- Ta<sub>2</sub>NiPtSi<sub>2</sub> (P-4m2, No. 115): LDA density of states N(E) averaged over approximately E<sub>F</sub> ± 0.4 eV 0.906 states/eV per atom
- MnFePt<sub>4</sub>Ga<sub>2</sub> (P4/mmm, No. 123), Al<sub>Fe</sub> center, site fraction 1/4: r²SCAN (remark: doubtful) density of states N(E) averaged over approximately E<sub>F</sub> ± 0.4 eV 0.352 states/eV per atom, net spin magnetisation per cell 28.49 μ_B
- SrAgO<sub>2</sub> (P4/mmm, No. 123), S<sub>O</sub> center, site fraction 1/16: optB88-vdW density of states N(E) averaged over approximately E<sub>F</sub> ± 0.4 eV 0.184 states/eV per atom
- ScV<sub>2</sub>Ga<sub>4</sub> (I4/mmm, No. 139): HSE06 density of states N(E) averaged over approximately E<sub>F</sub> ± 0.4 eV 0.359 states/eV per atom
- Co<sub>2</sub>ZrSi<sub>2</sub> (I4/mmm, No. 139): r²SCAN density of states N(E) averaged over approximately E<sub>F</sub> ± 0.4 eV 0.489 states/eV per atom
- ordered NbW<sub>0.25</sub>Mo<sub>0.75</sub> (P4/mmm, No. 123): HISS density of states N(E) averaged over approximately E<sub>F</sub> ± 0.4 eV 0.634 states/eV per atom
- Zr4GaPN2 (P-6m2), O substituting for N, 1 in 8: PBEsol density of states N(E) averaged over approximately E<sub>F</sub> ± 0.4 eV 0.330 states/eV per atom
- YCo<sub>2</sub>Zn<sub>10</sub> (C2/m, No. 12), Zn<sub>Co</sub> (q = 0) center, 26-site supercell: SOGGA density of states N(E) averaged over approximately E<sub>F</sub> ± 0.4 eV 0.462 states/eV per atom, spin polarisation of the electronic states near the Fermi level -16.05 %, net spin magnetisation per cell 3.162 μ_B, highest spin moment of any atom 1.272 μ_B
- Ti<sub>3</sub>Sn (Pm-3m, No. 221), In<sub>Sn</sub> center, site fraction 1/8: HSE06 density of states N(E) averaged over approximately E<sub>F</sub> ± 0.4 eV 0.901 states/eV per atom
- ScNiAl (P31m, No. 157): HSEsol density of states N(E) averaged over approximately E<sub>F</sub> ± 0.4 eV 0.519 states/eV per atom
- AgCu8Se6 (R-3), neutral Cu interstitial, 30-atom cell: LDA density of states N(E) averaged over approximately E<sub>F</sub> ± 0.4 eV 0.476 states/eV per atom
- ZrTa<sub>5</sub>Al<sub>2</sub>C<sub>4</sub> (P-3m1, No. 164): HSE06 density of states N(E) averaged over approximately E<sub>F</sub> ± 0.4 eV 0.200 states/eV per atom
- Ti2Ta2Ge3Si5 (C2), In substituting for Si (next to 4 Ge, 5 Si, 3 Ta and 2 Ti), 1 in 10: MS1 density of states N(E) averaged over approximately E<sub>F</sub> ± 0.4 eV 0.288 states/eV per atom
- La<sub>2</sub>Rh<sub>3</sub>PdGa<sub>4</sub> (C222, No. 21), Sn<sub>Ga</sub> center (site 1 of 3), site fraction 1/12: PBEsol density of states N(E) averaged over approximately E<sub>F</sub> ± 0.4 eV 0.636 states/eV per atom
- YRuPdSi<sub>2</sub> (I-4m2, No. 119), Zn<sub>Si</sub> center, site fraction 1/10: r2SCAN+SOC density of states N(E) averaged over approximately E<sub>F</sub> ± 0.4 eV 0.411 states/eV per atom
- ordered TaWSe<sub>3.5</sub>Te<sub>0.5</sub> (Pm, No. 6): r²SCAN density of states N(E) averaged over approximately E<sub>F</sub> ± 0.4 eV 0.421 states/eV per atom
- MnFeCo<sub>2</sub> (I-4m2, No. 119), Vac<sub>Mn</sub> (q = 0) center, 32-site supercell: MS-B86bl density of states N(E) averaged over approximately E<sub>F</sub> ± 0.4 eV 0.896 states/eV per atom, spin polarisation of the electronic states near the Fermi level -21.93 %, net spin magnetisation per cell 42.53 μ_B, highest spin moment of any atom 2.443 μ_B
- V<sub>7</sub>Ge (Pm-3, No. 200), Al<sub>Ge</sub> center, site fraction 1/4: LDA density of states N(E) averaged over approximately E<sub>F</sub> ± 0.4 eV 1.119 states/eV per atom
- MgCu<sub>2</sub>SnTe<sub>4</sub> (P-42m, No. 111): LDA (remark: doubtful: the average over energy may be far from the value at the Fermi level itself, and can even change the other way) density of states N(E) averaged over approximately E<sub>F</sub> ± 0.4 eV 0.258 states/eV per atom
- La2BiO2 (I4/mmm), Rh substituting for Bi, 1 in 5: HSE06 density of states N(E) averaged over approximately E<sub>F</sub> ± 0.4 eV 0.148 states/eV per atom
- Pd<sub>5</sub>Sn (R32, No. 155): PBEsol density of states N(E) averaged over approximately E<sub>F</sub> ± 0.4 eV 0.750 states/eV per atom
- Ti<sub>5</sub>TaC<sub>5</sub> (P-1, No. 2), Vac<sub>C</sub> (q = 0) center (site 3 of 3), 33-site supercell: HSE06 density of states N(E) averaged over approximately E<sub>F</sub> ± 0.4 eV 0.271 states/eV per atom
- IrAl3 (P63/mmc), Co substituting for Al (11-fold site), 16.7% Co: r2SCAN-L density of states N(E) averaged over approximately E<sub>F</sub> ± 0.4 eV 0.519 states/eV per atom
- hexagonal Cr<sub>2</sub>N, Cu<sub>Cr</sub> center, site fraction 1/18: MN15-L density of states N(E) averaged over approximately E<sub>F</sub> ± 0.4 eV 0.946 states/eV per atom
- Ti3Ta2Al2C3 (R-3m), neutral Ti vacancy (3-fold site), 40-atom cell: HISS density of states N(E) averaged over approximately E<sub>F</sub> ± 0.4 eV 0.305 states/eV per atom
- Hf2Cu3Ga (Fmmm): optB88-vdW density of states N(E) averaged over approximately E<sub>F</sub> ± 0.4 eV 0.687 states/eV per atom
- fluorite-type AuAl<sub>2</sub>, Sn<sub>Al</sub> center, site fraction 1/16: LDA density of states N(E) averaged over approximately E<sub>F</sub> ± 0.4 eV 0.273 states/eV per atom
- AlB2-type TaB2 (P6/mmm), P substituting for B, 1 in 16: HSE06 density of states N(E) averaged over approximately E<sub>F</sub> ± 0.4 eV 0.291 states/eV per atom
- MgMoPd<sub>6</sub> (P4/mmm, No. 123), Vac<sub>Pd</sub> (q = 0) center (next to 2 Mg, 2 Mo and 8 Pd), 32-site supercell: HSE06 density of states N(E) averaged over approximately E<sub>F</sub> ± 0.4 eV 0.356 states/eV per atom
- La<sub>8</sub>Ge<sub>5</sub>Bi (I-4, No. 82), Sn<sub>Ge</sub> center (site 1 of 2), site fraction 1/10: r²SCAN density of states N(E) averaged over approximately E<sub>F</sub> ± 0.4 eV 0.609 states/eV per atom
- Pt<sub>2</sub>Te<sub>3</sub> (R-3m, No. 166): optB88-vdW density of states N(E) averaged over approximately E<sub>F</sub> ± 0.4 eV 0.320 states/eV per atom
- Ag7Cu2 (C2/m), neutral Cu-on-Ag antisite (site 2 of 4), 27-atom cell: OFR2 (remark: doubtful) density of states N(E) averaged over approximately E<sub>F</sub> ± 0.4 eV 0.263 states/eV per atom